DFT results

Task: estimate the the RPA on a reaction (on r2SCAN's orbitals) result for chalcopyrite zinc silicon phosphide (#122).
Answer: ΔE$_{rxn}$ (RPA) for loss of Zn(s) 1.11 eV per Zn atom